DFT results

With HSE06+D3, we obtain for C₆H₁₀BrNPbS₂ (space group P1̄) a density of 2.872 g/cm³, a mean distance to the nearest neighbour of 1.336 Å, a lattice constant a of 4.486 Å, a lattice constant b of 11.04 Å, a lattice constant c of 11.39 Å and a mean distance from the Br site to its 2 nearest neighbours of 2.981 Å. With r2SCAN, we obtain for Ag₄In₃ (space group I4mm) a density of 9.038 g/cm³, a mean distance to the nearest neighbour of 2.939 Å, a lattice constant a of 3.187 Å, a lattice constant c of 28.07 Å and a mean distance from the In site to its 12 nearest neighbours of 3.162 Å. With PBEsol, we obtain for Co₂NiSn₂ (space group Pmma) a density of 9.447 g/cm³, a mean distance to the nearest neighbour of 2.503 Å, a lattice constant a of 5.131 Å, a lattice constant b of 4.024 Å, a lattice constant c of 7.050 Å and a mean distance from the Sn site to its first shell of neighbours of 2.591 Å. With r2SCAN, we obtain for F₆MgRh (space group P3̄) a density of 4.181 g/cm³, a mean distance to the nearest neighbour of 1.911 Å, a lattice constant a of 4.942 Å and a lattice constant c of 13.59 Å. Calculations on Na3AsSe3 (space group R3c) with r2SCAN yield a density of 3.611 g/cm³, a mean distance to the nearest neighbour of 2.630 Å, a lattice constant a of 11.88 Å, a lattice constant c of 8.590 Å and a mean distance from the Na site to its 3 nearest neighbours of 2.954 Å. Calculations on GaMn₆Si₅Zr (space group P6̄m2) with r2SCAN yield a density of 6.091 g/cm³, a mean distance to the nearest neighbour of 2.473 Å, a lattice constant a of 4.986 Å, a lattice constant c of 7.991 Å and a mean distance from the Si site to its first shell of neighbours of 2.581 Å. Calculations on CeSc2In3 (space group P4/mmm) with PBEsol yield a density of 6.993 g/cm³, a mean distance to the nearest neighbour of 3.110 Å, a lattice constant a of 3.226 Å, a lattice constant c of 13.10 Å and a mean distance from the Sc site to its 12 nearest neighbours of 3.133 Å. Calculations on CuGa₂Zr₆ (space group P6̄2m) with r2SCAN yield a density of 6.849 g/cm³, a mean distance to the nearest neighbour of 2.815 Å, a lattice constant a of 7.818 Å, a lattice constant c of 3.437 Å and a mean distance from the Zr site to its first shell of neighbours of 3.094 Å. Calculations on Mg5Pd4Fe (space group P4/mmm) with r2SCAN yield a density of 6.376 g/cm³, a mean distance to the nearest neighbour of 2.733 Å, a lattice constant a of 3.033 Å, a lattice constant c of 17.08 Å and a mean distance from the Fe site to its 8 nearest neighbours of 2.801 Å. With r2SCAN, we obtain for In2B2Al3Sb7 (space group R3m) a density of 5.053 g/cm³, a mean distance to the nearest neighbour of 2.544 Å, a lattice constant a of 4.264 Å, a lattice constant c of 74.17 Å and a mean distance from the B site to its 4 nearest neighbours of 2.482 Å. With r2SCAN, we obtain for Co₂CuGaTe₄ (space group I4̄2m) (remark: not the ground state; doubtful) a density of 6.413 g/cm³, a mean distance to the nearest neighbour of 2.483 Å, a lattice constant a of 5.860 Å, a lattice constant c of 11.48 Å and a mean distance from the Co site to its 4 nearest neighbours of 2.443 Å. Calculations on O₄ScTa (space group P1) with HSE06 yield a density of 6.840 g/cm³, a mean distance to the nearest neighbour of 1.946 Å, a lattice constant a of 7.025 Å, a lattice constant b of 7.031 Å and a lattice constant c of 7.438 Å. Calculations on CuNaNiSe₂ (space group Cm) with r2SCAN yield a density of 5.415 g/cm³, a mean distance to the nearest neighbour of 2.505 Å, a lattice constant a of 6.683 Å, a lattice constant b of 3.856 Å, a lattice constant c of 7.216 Å and a β of the conventional cell of 90.03 °. Calculations on AlMnRh₂ (space group P4/mmm) with PBEsol yield a density of 9.033 g/cm³, a mean distance to the nearest neighbour of 2.580 Å, a lattice constant a of 4.200 Å, a lattice constant c of 2.998 Å and a mean distance from the Rh site to its 12 nearest neighbours of 2.710 Å. With r2SCAN, we obtain for AgScSi₂ (space group P4/nmm) a density of 5.128 g/cm³, a mean distance to the nearest neighbour of 2.724 Å, a lattice constant a of 3.866 Å, a lattice constant c of 9.057 Å and a mean distance from the Sc site to its 8 nearest neighbours of 2.820 Å. With HSE06, we obtain for GaN₆Sc₄Y (space group P3m1) a density of 5.091 g/cm³, a mean distance to the nearest neighbour of 2.240 Å, a lattice constant a of 3.203 Å, a lattice constant c of 15.51 Å and a mean distance from the Ga site to its 6 nearest neighbours of 2.187 Å. Calculations on Hg2Tl4SeO (space group P2/m) with PBEsol yield a density of 10.03 g/cm³, a mean distance to the nearest neighbour of 2.801 Å, a lattice constant a of 7.063 Å, a lattice constant b of 3.957 Å, a lattice constant c of 8.093 Å and a β of the conventional cell of 105.9 °. Calculations on Al₂Ca₃In₄ (space group C2/m) with PBEsol yield a density of 4.765 g/cm³, a mean distance to the nearest neighbour of 2.902 Å, a lattice constant a of 11.14 Å, a lattice constant b of 4.820 Å, a lattice constant c of 9.109 Å and a β of the conventional cell of 115.4 °. With r2SCAN, we obtain for ordered ZnS₀.₅Se₀.₅ (space group Pmn2₁) a density of 4.760 g/cm³, a mean distance to the nearest neighbour of 2.363 Å, a lattice constant a of 3.902 Å, a lattice constant b of 6.763 Å and a lattice constant c of 12.79 Å. Calculations on CoGeSn₂Sr (space group I4mm) with r2SCAN yield a density of 6.772 g/cm³, a mean distance to the nearest neighbour of 2.569 Å, a lattice constant a of 4.590 Å, a lattice constant c of 10.63 Å and a mean distance from the Co site to its 5 nearest neighbours of 2.471 Å. Calculations on Ca₂PtSn (space group Cmc2₁) with r2SCAN yield a density of 6.489 g/cm³, a mean distance to the nearest neighbour of 2.841 Å, a lattice constant a of 4.707 Å, a lattice constant b of 10.22 Å, a lattice constant c of 8.383 Å and a mean distance from the Ca site to its first shell of neighbours of 3.375 Å. With r2SCAN, we obtain for AgAl₂Cu₂Ir (space group Fmm2) a density of 9.026 g/cm³, a mean distance to the nearest neighbour of 2.482 Å, a lattice constant a of 5.130 Å, a lattice constant b of 9.052 Å, a lattice constant c of 7.625 Å and a mean distance from the Ag site to its 13 nearest neighbours of 2.899 Å. Calculations on Ca₂O₆ScTa (space group Fm3̄m) with HSE06 yield a density of 5.193 g/cm³, a mean distance to the nearest neighbour of 2.143 Å, a lattice constant a of 8.011 Å and a mean distance from the Ca site to its 12 nearest neighbours of 2.833 Å. Calculations on Hf₂N₅V₃ (space group P6̄m2) with PBEsol yield a density of 9.939 g/cm³, a mean distance to the nearest neighbour of 2.111 Å, a lattice constant a of 2.863 Å, a lattice constant c of 13.65 Å and a mean distance from the Hf site to its 6 nearest neighbours of 2.238 Å.